Computed values

Formula  Symmetry  Case  Method  Remark  Result
Mo3Si (trimolybdenum silicide)  Pm-3n  one Br atom captured by the Mo monovacancy, 6 Mo and 3 Si around the bromine atom  r²SCAN  -  Bader charge on Br -0.68 e; V_Bader(Br) 16.5 Å^3
thermal ALD of Rh on Rh(100) from Rh(cod)Cp, then O3  -  doses: 10 Pa for 2 s then 100 Pa for 10 s, with 5 s purges, cod: 1,5-cyclooctadiene  a mean-field microkinetic model on r²SCAN+rVV10//rev-vdW-DF2 (worse than guessing on published processes)  this model missed its lab check; the model has no sink for the precursor's carbon, so any that stays limits growth; no sign that the precursor is stable; saturation is unsure, as dense layers rebuild the surface  ALD window upper limit (scan range 50–400 °C) 400 °C
wurtzite GaN with Ca on 16.7% of the cation sites and Zr on 16.7% of the cation sites  -  (0001) film at +2% biaxial strain, one quasi-random Ga32Ca8Zr8N48 cell, single domain  r²SCAN+rVV10  not checked against measurements  stiffness tensor element c11 228 GPa; stiffness tensor element c12 113 GPa; stiffness tensor element c13 102 GPa; stiffness tensor element c33 187 GPa; stiffness tensor element c44 73 GPa
monoclinic hafnium oxide  P21/c  Al_Hf-Nb_Hf pair, charge -1, spin 1/2, about C1 symmetry, nucleus: O with 1 Nb at 2.02 Å and 2 Hf at 2.08 to 2.12 Å, 2.02 Å from the atom with the most spin  HSE06  -  isotropic part of the ¹⁷O hyperfine tensor 3.78 MHz; ¹⁷O dipolar hyperfine coupling T (A∥ = a_iso + 2T) -3.75 MHz; nuclear quadrupole coupling constant of ¹⁷O -1.42 MHz; EFG asymmetry parameter η 0.66; atomic spin population (Voronoi partitioning) 0.029 electrons; spin-up minus spin-down p occupation in the atom's PAW sphere 0.003 electrons
amorphous oxide with a metal composition of In:Ga:Zn = 3:2:1  -  O atom (neighbours Ga at 1.81 Å (which has 4 O), Zn at 1.98 Å (5 O), In at 2.09 Å (5 O); 2.96 Å from the defect) at an O vacancy (charge +2; the missing O was bonded to 3 In and 1 Ga; nearest metals Ga at 2.1 Å, In at 2.3 Å, In at 2.4 Å, In at 2.8 Å and Zn at 2.9 Å)  r²SCAN with half a core hole  such values missed their lab check; a learned potential made the glass; includes a lasting rearrangement of the glass  defect-induced shift of the same atom's O K-edge onset -0.37 eV; E_centroid(with defect) − E_centroid(without defect) for the same atom's O K-edge absorption 0.47 eV
MgAl2O4 spinel  Fd-3m  Ta on Mg's site  DD-RSH-CAM  spin-orbit coupling matters here, and is left out; less sure for a partly filled d or f shell; the host's gap may be too wide  E(3+/2+) - E_VBM 5.01 eV; E_CBM - E(3+/2+) 4.22 eV; E(2+/+) - E_VBM 5.77 eV; E_CBM - E(2+/+) 3.46 eV; E(+/0) - E_VBM 7.54 eV; E_CBM - E(+/0) 1.69 eV
a-In-Zn-O (cation ratio In:Zn = 1:5)  -  Zn atom (bonded to 4 O; 3.72 Å from the defect) at interstitial H (charge -1; as H on metal; nearest metals Zn at 1.7 Å, Zn at 1.7 Å, Zn at 2.1 Å, Zn at 2.6 Å and In at 3.1 Å)  LAK on r²SCAN geometries  such values missed their lab check; a learned potential made the glass; usually not the lowest form at this charge  ⁶⁷Zn quadrupole coupling C_Q (eQV_zz/h) 24.5 MHz
Bi3SbTe6  R-3m  Ag_i, chemically ordered alloy, growth conditions giving the lowest formation energy, Δμ(Ag) = -0.01 eV with respect to elemental Ag  r²SCAN+rVV10 with HSE06 band edges  a lower state may be missing; not checked against measurements  formation energy at the VBM for charge state +1 0.04 eV; defect formation energy E^f for a mid-gap Fermi level 0.38 eV
SnF4 (bulk)  I4/mmm  etch reaction SnF4(s) + 2 CH3OH(g) → SnF2(OCH3)2(g) + 2 HF(g)  RPBE//r²SCAN+rVV10  only r2SCAN+rVV10 has a lab check's verdict  overall reaction energy per atom removed 0.87 eV
Ag_Zr in a-ZrB2  -  averaged over sites  r²SCAN  not checked against measurements; a learned potential made the glass; some hops end in hardly any well; sites were chosen for an easy hop of the host's atom  Em into a neighbouring V_Zr 0.36 eV
amorphous In-Zn oxide (In:Zn = 1:2)  -  O atom (bonded to 1 In and 4 Zn; to 1 In and 3 Zn without the defect; 2.97 Å from the defect) at interstitial H (charge -1; as a hydroxyl; nearest metals Zn at 2.4 Å, In at 2.5 Å, Zn at 2.6 Å, In at 2.7 Å and Zn at 2.7 Å)  r²SCAN  such values missed their lab check; a learned potential made the glass; it may ionize in a larger cell; metals trap two of the electrons, and in HSE06 such forms are almost never as stable as charge +1  ¹⁷O quadrupole coupling C_Q (eQV_zz/h) -2.85 MHz; EFG asymmetry parameter η 0.86
amorphous In-Ga-Zn oxide (In:Ga:Zn = 1:4:1)  -  Ga atom (neighbours O at 1.84, 1.86 and 1.95 Å; H at 1.56 Å; nearest metal Zn at 2.81 Å; 1.56 Å from the defect) at an O vacancy holding two H (charge 0; as two H on metals; the missing O was bonded to 1 In, 1 Ga and 1 Zn; nearest metals Ga at 1.7 Å, Zn at 2.1 Å, In at 2.3 Å, Ga at 3.3 Å and Ga at 3.7 Å)  r²SCAN  such values missed their lab check; a learned potential made the glass; the sign means little, as η is near 1  ⁷¹Ga quadrupolar coupling constant C_Q -21.6 MHz; EFG asymmetry parameter η 0.91
rutile (titanium dioxide)  -  Mn_Ti, spin state with total moment 4 μB for defect charge +1 and 3 μB for defect charge 0  DD-r²SCAN  the same atoms are lower as another defect; depends on the cell's size; the host itself traps this carrier about as well  E(+/0) - E_VBM 0.36 eV; E_CBM - E(+/0) 3.11 eV
an intermediate of the gas-phase ligand exchange ScCl3 + BBr3 → ScBrCl2 + BBr2Cl  -  singlet, with both the old and the new bonds, off the path  ωB97X-D3(BJ)  -  B–Cl separation for the bond created by the reaction 1.84 Å; boron-chlorine bond order from Mayer analysis for the bond that the reaction forms 1.06
α-cristobalite SiO2(101) with 4.9 single silanols per nm²  -  reaction O-H* + BCl3 + NMe3 → O-BCl2* + NMe3·HCl (first ligand exchange), 1.63 nm² cell  r²SCAN+rVV10  -  zero-point correction to the co-adsorption energy of both molecules before reaction 0.17 eV
bare Ir(111)  -  band of the rock of CH3 bonded to C (mixed with the twist of CH2 bonded to C and Ir; twist of CH2 bonded to C and Zn; the highest in wavenumber of 3 such; 2 modes per cell) at the reacting site after the step ZnEt2 → ZnEt* + Et*, 1.0 nm² cell  r²SCAN+rVV10  such values missed their lab check in r2SCAN+rVV10; noisy force constants; the product may have lower forms  intensity-weighted ⟨ν̃_harm⟩ 1233 1/cm; harmonic wavenumber with deuterium substituted for hydrogen 969 1/cm
Al3Zr (zirconium trialuminide)  I4/mmm  unsupported 0.44-nm-thick nanosheet with (101) faces, made, D0_23, 9 layers, both faces aluminum-terminated, cutting plane 0.49 Å above the next aluminum layer  r²SCAN  not checked against measurements; the relaxation wasn't fully converged; magnetic here, unlike the bulk, perhaps spuriously  energy per atom relative to the bulk crystal at 0 K (excess atoms referenced to Al metal) 0.880 eV/atom; excess energy per unit nominal surface area at 0 K with metallic aluminum as the reference for surplus atoms 1.80 J/m^2
gaseous Rh(NH2)3  -  -  ωB97X-D3(BJ)  -  total dipole moment 0.00 D
H/Si(111) at a coverage of one H on every top-layer Si atom  -  etch step (*Si)GeBr3 + Br2(g) → *SiBr + GeBr4(g) (Br2 breaking the last Ge-Si back bond), 1.15 nm² slab model  r²SCAN+rVV10  not checked against measurements  reactant adsorption energy (negative if bound) -0.39 eV; E(separated products) − E(separated reactants) -1.96 eV
bare (111) face of Cu2O  -  surface Cu atom (bonded to O, and to N of the adsorbate; 0.4 Å below the adsorbate-free surface's top heavy atom) beside reacted SiH2(NEt2)2 (split into C8H21N2Si (on Cu and O) and H (on Cu)), surface concentration Γ = 0.81 nm⁻²  r²SCAN ΔSCF on r²SCAN+rVV10 geometries  its lab check passed, but had no case like this; another termination may be more stable; the surface is metastable, as it has a lower form; includes a rearrangement of the slab; its calibration, in a metal, may not carry over; other products may be lower; less sure for a transition metal in a compound  EB(Cu 2p3/2) (adsorbate-free surface E_vac = 0, calibrated to one experimental line) 938.05 eV
CH3CH2OH on clean Ag(111)  -  molecular adsorption, coverage 0.87 nm⁻²  rev-vdW-DF2  the same calculation in r2SCAN+rVV10 missed its lab check  adsorbate binding energy Eb (more negative = stronger binding) -0.41 eV
HfC (hafnium carbide)  Fm-3m  Cl_i, ground-state site, Cl source gas: Cl2  PBEsol on rescaled r²SCAN geometries  not checked against measurements  dissolution energy neglecting zero-point vibrations 4.24 eV; solution energy E_sol with r²SCAN ZPE 4.28 eV
gaseous Bi(OMe)2  -  name: dimethoxobismuth  G0W0@ωB97X-D3(BJ)//ωB97X-D3(BJ)  not checked against measurements  binding energy of the occupied level numbered 7 from the HOMO, degenerate sets counted once 13.2 eV; binding energy of the occupied level numbered 8 from the HOMO, degenerate sets counted once 13.5 eV; binding energy of the occupied level numbered 9 from the HOMO, degenerate sets counted once 14.6 eV; binding energy of the occupied level numbered 10 from the HOMO, degenerate sets counted once 14.8 eV; binding energy of the occupied level numbered 11 from the HOMO, degenerate sets counted once 15.4 eV; binding energy of the occupied level numbered 12 from the HOMO, degenerate sets counted once 15.5 eV
the reaction Cu(hfac)(cod)* → Cu(cyclo[CCH2CH2CHCHCH2CH2CH])(hfac)* + H* on Al/Cu-terminated θ-CuAl2(101)  -  cod: 1,5-cyclooctadiene, hfac: hexafluoroacetylacetonate  RPBE//rev-vdW-DF2  the surface itself rearranges; it probably has a faster way to split  activation energy from the adsorbed reactant 1.58 eV; transition-state energy relative to the gas-phase reactant 1.33 eV
fluorinated wurtzite ZnO(10-10) (F coverage 11.9 nm⁻²)  -  surface O atom (bonded to 3 Zn, and to Xe of the adsorbate; 1.4 Å below the adsorbate-free surface's top heavy atom) beside reacted XeF2 (split into FXe (on O) and F (on Zn)), surface concentration Γ = 0.75 nm⁻²  r²SCAN+rVV10  the surface is metastable, as it has a lower form; other products may be lower  O-Zn bond length (min) 1.95 Å; d_max(O–Zn) 2.25 Å; r(O_surf–Xe_ads) 2.15 Å
the reaction Si(CH3)3(OC(CH3)(CHC(CH3)(O)))* → acac* + Si(CH3)3* on Cu(111)  -  acac: acetylacetonate  harmonic transition-state theory on rev-vdW-DF2  this method missed its lab check on barriers  lg(k_fwd/s⁻¹) at 200 °C -3.5; lg(k_fwd/s⁻¹) at 300 °C -0.7; lg(k_fwd/s⁻¹) at 400 °C 1.3; log10 of the reverse rate constant in s⁻¹ at 300 °C, per site at unit coverages 3.2; log10 of the reactive sticking probability at 300 °C -10.8
parallel bilayer of GaSe-type AlS on GaS midway between AbbA BccB and AbbA CaaC stacking  -  site letters run upward, cations lowercase and anions uppercase, layers constrained to equal in-plane lattice constants  LDA  not checked against measurements  relative stacking energy (AbbA BccB set to zero) 11.76 meV per unit cell; interlayer separation measured between the facing planes of atoms 3.181 Å; electrostatic potential jump from the vacuum below to the vacuum above 30.9 mV
a-In-Ga-O (cation ratio In:Ga = 1:5)  -  In atom (with a share of the trapped electrons; neighbours O at 2.12, 2.14, 2.17 and 2.29 Å; nearest metal Ga at 2.66 Å; 1.8 Å from the defect) at an O vacancy (charge 0; the missing O was bonded to 1 In and 2 Ga; nearest metals Ga at 1.5 Å, In at 1.8 Å, Ga at 2.3 Å, Ga at 3.2 Å and Ga at 3.4 Å)  r²SCAN  such values missed their lab check, which had only other elements; a learned potential made the glass  C_Q (e²qQ/h) of ¹¹⁵In 374 MHz; EFG asymmetry parameter η 0.44
cubic diamond (carbon)  -  Sn_C-V_C pair, charge +1, spin 1/2, about C2h symmetry, nucleus: C with 4 C at 1.54 to 1.56 Å, 4.49 Å from the atom with the most spin, mean of 4 alike  r²SCAN on HSE06 geometries  -  atomic spin population (Voronoi partitioning) 0.005 electrons
fragmentation of surface-bound Mo(C6H6)(CO)3 into surface-bound Mo(C6H6)(CO)2 and CO on the (110) face of molybdenum initially covered by 9.1 CO/nm²  -  lateral cell area: 1.75 nm²  rev-vdW-DF2  the barrier may be too high, as the path starts above the reactants' lowest state  breaking Mo-O bond distance at the TS 2.54 Å; TS imaginary mode frequency with a frozen slab (absolute value) 111 1/cm; net Bader charge of the adsorbate at the transition state -1.90 e; ZPE correction to Ea,fwd -0.04 eV
the gas-phase ligand exchange Sc(Me-amd)Cp2 + AlH3 → ScHCp2 + AlH2(Me-amd)  -  Me-amd: N,N'-dimethylacetamidinate  ωB97X-D3(BJ)  -  Sc–N bond distance (reacting bond, first reactant) 2.18 Å; Mayer bond index for the Sc-N bond that reacts in the first reactant 1.16; Sc Hirshfeld charge (first reactant) 0.42 e; internuclear distance of the reacting Al–H bond in the second reactant 1.59 Å; BO_Mayer(Al–H) of the reacting bond in reactant 2 0.95; charge on the aluminum centre in the second reactant by Hirshfeld partitioning 0.49 e
α-In2Se3-type monolayer In2SeTe2 (Te-In-Se-In-Te, bottom to top)  -  polar starting point (bottom metal in tetrahedra, top metal in octahedra), relaxed  r²SCAN+rVV10  not checked against measurements  VBM at Γ relative to the vacuum level above -5.885 eV; CBM at M vs. vacuum (top surface) -4.648 eV